hexagonal Ni3InGa2 (No. 191) by r²SCAN -> CIELAB lightness 82, CIELAB a* 1, CIE b* 10, C* value in CIELAB color space 10
Y2Ga6Al (P-3m1) by r²SCAN -> CIELAB lightness 84, CIELAB a* -2, CIE b* 1, C* value in CIELAB color space 2
orthorhombic MgPd5Zn6 (No. 71) by r²SCAN -> CIELAB lightness 82, CIELAB a* 6, CIE b* 18, C* value in CIELAB color space 19
Ba2Pt3AuIn4 (P-4m2) by r²SCAN -> CIELAB lightness 83, CIELAB a* -4, CIE b* 12, C* value in CIELAB color space 13
Ag2Au4Ga (Cmmm) by r²SCAN -> CIELAB lightness 85, CIELAB a* -2, CIE b* 4, C* value in CIELAB color space 5
monoclinic Sr2Ni3Zn2 (No. 12) by r²SCAN -> CIELAB lightness 79, CIELAB a* 0.00, CIE b* 1, C* value in CIELAB color space 1
orthorhombic SrRhAl2 (No. 63) by r²SCAN -> CIELAB lightness 76, CIELAB a* 5, CIE b* 14, C* value in CIELAB color space 15
rhombohedral Y2Rh3Cu (No. 166) by r²SCAN -> CIELAB lightness 80, CIELAB a* -2, CIE b* -1, C* value in CIELAB color space 2
Y5Sc4 (I4/mmm) by r²SCAN -> CIELAB lightness 77, CIELAB a* 1, CIE b* 4, C* value in CIELAB color space 5
tetragonal Ba2MgGa3Sn4 (No. 115) by r²SCAN -> CIELAB lightness 81, CIELAB a* -1, CIE b* -1, C* value in CIELAB color space 2
tetragonal CaMg4Ag2 (No. 136) by r²SCAN -> CIELAB lightness 91, CIELAB a* 0.00, CIE b* 0.00, C* value in CIELAB color space 0.00
monoclinic Zr2Ta3Si4 (No. 14) by r²SCAN -> CIELAB lightness 76, CIELAB a* 1, CIE b* 4, C* value in CIELAB color space 4
trigonal Ti3SiCN (No. 164) by r²SCAN -> CIELAB lightness 78, CIELAB a* 1, CIE b* 4, C* value in CIELAB color space 4
monoclinic In3GaSn (No. 11) by r²SCAN -> CIELAB lightness 95, CIELAB a* 0.00, CIE b* 0.00, C* value in CIELAB color space 0.00
tetragonal La2Au4Ge3Bi (No. 115) by r²SCAN -> CIELAB lightness 79, CIELAB a* 1, CIE b* 1, C* value in CIELAB color space 1
monoclinic La2Y3Ru2 (No. 12) by r²SCAN -> CIELAB lightness 79, CIELAB a* -1, CIE b* 1, C* value in CIELAB color space 1
orthorhombic CaNiZn2 (No. 63) by r²SCAN -> CIELAB lightness 82, CIELAB a* 1, CIE b* 4, C* value in CIELAB color space 4
hexagonal YHf (No. 187) by r²SCAN -> CIELAB lightness 80, CIELAB a* -1, CIE b* 0.00, C* value in CIELAB color space 1
Y4PtPTe2 (P2/m) by r2SCAN+rVV10 -> CIELAB lightness 59, CIELAB a* -3, CIE b* -10, C* value in CIELAB color space 10
Pd14InSb (P4/mmm) by r²SCAN -> CIELAB lightness 83, CIELAB a* 2, CIE b* 4, C* value in CIELAB color space 4
Zr3CuAu2Al3 (P-62m) by r²SCAN -> CIELAB lightness 79, CIELAB a* 4, CIE b* -1, C* value in CIELAB color space 4
orthorhombic Sc2Pt3Si5 (No. 72) by r²SCAN -> CIELAB lightness 76, CIELAB a* 1, CIE b* 0.00, C* value in CIELAB color space 1
AgZn3Ga12 (C2/m) by r²SCAN -> CIELAB lightness 94, CIELAB a* 1, CIE b* -1, C* value in CIELAB color space 1
orthorhombic BaPdBi2 (No. 63) by r2SCAN+rVV10 -> CIELAB lightness 73, CIELAB a* 4, CIE b* 4, C* value in CIELAB color space 6
La6CoIn (C2/m) by r²SCAN -> CIELAB lightness 82, CIELAB a* 1, CIE b* 3, C* value in CIELAB color space 3
orthorhombic Y5Sb4Te (No. 71) by r2SCAN+rVV10 -> CIELAB lightness 68, CIELAB a* -2, CIE b* 1, C* value in CIELAB color space 2
orthorhombic HfPtCu (No. 63) by r²SCAN -> CIELAB lightness 73, CIELAB a* 4, CIE b* 8, C* value in CIELAB color space 9
Hf2MoAu (P4/mmm) by r²SCAN -> CIELAB lightness 74, CIELAB a* -1, CIE b* -1, C* value in CIELAB color space 1
trigonal AuIn2Te4 (No. 156) by r2SCAN+rVV10 -> CIELAB lightness 64, CIELAB a* 1, CIE b* -3, C* value in CIELAB color space 3
hexagonal NbNiIr (No. 194) by r²SCAN -> CIELAB lightness 78, CIELAB a* -5, CIE b* -4, C* value in CIELAB color space 6
hexagonal Cu5As (No. 189) by r²SCAN -> CIELAB lightness 83, CIELAB a* 3, CIE b* 0.00, C* value in CIELAB color space 3
SrPd4In2Ga (R-3m) by r²SCAN -> CIELAB lightness 80, CIELAB a* 4, CIE b* 18, C* value in CIELAB color space 18